When an O atom (neighbours Zn at 1.93 Å (which has 4 O), In at 2.06 Å (5 O), In at 2.14 Å (6 O); 3.21 Å from the defect) at an O vacancy holding one H (charge +1; as H on metal; the missing O was bonded to 3 Zn; nearest metals Zn at 1.7 Å, Zn at 1.8 Å, Zn at 2.7 Å, Zn at 2.9 Å and Zn at 3.2 Å) in amorphous ternary oxide containing indium and zinc in a mole ratio of 1 to 2 is calculated with HSE06 on r2SCAN geometries (remark: such values missed their lab check; a learned potential made the glass), the quadrupole coupling C_Q of ¹⁷O is 3.61 MHz and the field-gradient asymmetry η is 0.56. When an O atom (bonded to 1 In, 1 Ga and 2 Zn; 3.49 Å from the defect) at interstitial H (charge -1; as a hydroxyl; nearest metals Ga at 2.4 Å, Ga at 2.5 Å, In at 2.6 Å, In at 2.7 Å and Zn at 3.2 Å) in a-In–Ga–Zn–O with cation ratio In:Ga:Zn = 3:1:2 is calculated with DFT-r2SCAN (remark: such values missed their lab check; a learned potential made the glass; it may ionize in a larger cell; metals trap two of the electrons, and in HSE06 such forms are almost never as stable as charge +1; the sign means little, as η is near 1), the quadrupole coupling C_Q of ¹⁷O is -3.49 MHz and the field-gradient asymmetry η is 0.95. When an O atom (bonded to 2 Ga and 1 Zn; 2.89 Å from the defect) at interstitial H (charge -1; as a hydroxyl; nearest metals Ga at 2.5 Å, In at 2.7 Å, In at 2.9 Å, In at 2.9 Å and In at 3.0 Å) in amorphous In-Ga-Zn oxide (In:Ga:Zn = 3:2:1) is calculated with HSE06 on r2SCAN geometries (remark: such values missed their lab check; a learned potential made the glass; it may ionize in a larger cell; metals trap two of the electrons, and in HSE06 such forms are almost never as stable as charge +1; includes a lasting rearrangement of the glass), the quadrupole coupling C_Q of ¹⁷O is 5.82 MHz. When an O atom (bonded to 1 In, 1 Ga and 1 Zn; 3.73 Å from the defect) at an O vacancy (charge +2; the missing O was bonded to 2 In and 2 Zn; nearest metals Zn at 2.2 Å, In at 2.2 Å, Zn at 2.6 Å, In at 2.6 Å and Ga at 3.3 Å) in a-In–Ga–Zn–O with cation ratio In:Ga:Zn = 5:1:6 is calculated with LAK on r2SCAN geometries (remark: such values missed their lab check; a learned potential made the glass), the quadrupole coupling C_Q of ¹⁷O is 2.98 MHz. We ran HSE06 on r2SCAN geometries on an O atom (bonded to 3 Ga at 1.83 to 2.02 Å) in amorphous ternary oxide containing gallium and zinc in a mole ratio of 5 to 1 (no defects, quench #5) (remark: such values missed their lab check; a learned potential made the glass) and found that its quadrupole coupling C_Q of ¹⁷O is 5.95 MHz. We ran HSE06 on r2SCAN geometries on an O atom (bonded to 1 In and 2 Ga at 1.81 to 2.30 Å) in a-In–Ga–Zn–O with cation ratio In:Ga:Zn = 1:2:1 (no defects, quench #6) (remark: such values missed their lab check; a learned potential made the glass) and found that its quadrupole coupling C_Q of ¹⁷O is 5.42 MHz. When an O atom (bonded to 2 In and 1 Ga; 2.66 Å from the defect) at interstitial H (charge +1; as a hydroxyl; nearest metals Ga at 2.2 Å, In at 2.6 Å, In at 2.6 Å, In at 2.7 Å and In at 2.7 Å) in amorphous ternary oxide containing indium and gallium in a mole ratio of 3 to 1 is calculated with LAK on r2SCAN geometries (remark: such values missed their lab check; a learned potential made the glass), the quadrupole coupling C_Q of ¹⁷O is 4.18 MHz. We ran DFT-r2SCAN on an O atom (bonded to 2 In and 1 Ga; 2.73 Å from the defect) at an O vacancy with one H 4.4 Å away (charge +1; as H on metal; the missing O was bonded to 1 In and 2 Ga; the metals nearest to the vacant site are Ga at 2.1 Å, Ga at 2.5 Å, In at 2.7 Å, In at 3.1 Å and Ga at 3.2 Å) in amorphous ternary oxide containing indium and gallium in a mole ratio of 2 to 1 (remark: such values missed their lab check; a learned potential made the glass) and found that its quadrupole coupling C_Q of ¹⁷O is 5.04 MHz and its field-gradient asymmetry η is 0.53.